Computed values

trigonal Ba2MgH6 (P-3m1) by HSE06 -> E_form -0.52 eV/atom
monoclinic Cs2RbKF4 (P2/m) by HSE06 -> E_form -2.71 eV/atom
tetragonal SrCaSF2 (P4/mmm), superlattice period 2 + 2 by r2SCAN -> E_form -3.43 eV/atom
tetragonal PtIr2CuAl4 (P4mm) by LDA (remark: doubtful: it includes the strain energy of another functional's geometry) -> E_form -0.78 eV/atom
cubic Zr6RhSn (Pm-3) by r2SCAN -> E_form -0.37 eV/atom
orthorhombic gallium vanadate (GaVO4) (Cmcm) by HSE06 -> E_form -2.20 eV/atom
trigonal Li6NI3 (P-3m1) by MACE-MPA-0 (machine-learned potential) -> E_form -0.92 eV/atom
Mg3Zr2Ru (P4/mmm) by PBEsol -> E_form -0.15 eV/atom
trigonal In5GaN6 (P31m) by revTPSS (remark: doubtful: it includes the strain energy of another functional's geometry) -> E_form 0.03 eV/atom
BaMg4Ga2Si (P4/mmm) by r2SCAN+SOC -> E_form -0.31 eV/atom
tetragonal NiCu3 (I4/mmm) by AM05 -> E_form 0.02 eV/atom
tetragonal Al5PAs4 (I-4) by PBEsol -> E_form -0.47 eV/atom
NiAu5 (Cmmm) by SevenNet-l3i5 (machine-learned potential) -> E_form 0.09 eV/atom
Hf2MoAu (P4/mmm) by AM05 -> E_form -0.38 eV/atom
monoclinic Pb4SSe2Te (P2/m) by BEEF-vdW -> E_form -0.54 eV/atom
cubic Mg7ZnGe4 (P-43m) by HSE06 -> E_form -0.27 eV/atom
TiAl (Pmma) by RPA@r2SCAN -> E_form -0.37 eV/atom; vs lab value: TiAl (P4/mmm): formation enthalpy = -72.8 kJ/mol (298 K)
monoclinic Sr2ZnO2Br2 (C2/m) by r2SCAN+D3(BJ)-ATM -> E_form -2.50 eV/atom
rhombohedral PbSb2S4 (R-3m) by rev-vdW-DF2 -> E_form -0.43 eV/atom
tetragonal RbNaLi2S2 (P4mm) by PBEsol -> E_form -1.21 eV/atom
tetragonal Fe4Ga3 (I4/mmm) by MS-PBEl (remark: doubtful: it includes the strain energy of another functional's geometry) -> E_form -0.12 eV/atom
tetragonal TiSnO4 (I-4m2) by MS2 (remark: doubtful: it includes the strain energy of another functional's geometry) -> E_form -2.39 eV/atom
RbAu2PTe4 (I222) by HSE06 -> E_form -0.28 eV/atom
tetragonal Mo3Si4 (I4/mmm) by r2SCAN+rVV10+SOC -> E_form -0.43 eV/atom
Mn2CoIn (F-43m) by HSE06 (remark: not the ground state) -> E_form 0.04 eV/atom
cubic HfZrRh4 (F-43m) by LDA -> E_form -0.62 eV/atom
trigonal TiNb2V2N5 (P3m1) by r2SCAN -> E_form -1.34 eV/atom
hexagonal Mg2AgAl (P6_3/mmc) by optB88-vdW (remark: doubtful: it includes the strain energy of another functional's geometry) -> E_form -0.12 eV/atom
trigonal MgYIr2Ge2 (P-3m1) by SevenNet-0 (machine-learned potential) -> E_form -0.71 eV/atom
orthorhombic Rb2K3AgO2Te (Pmm2) by PBEsol -> E_form -1.00 eV/atom
orthorhombic Sc2HfN2 (Immm) by OFR2 -> E_form -1.70 eV/atom
monoclinic AgAl2S3I (Cm) by r2SCAN -> E_form -1.00 eV/atom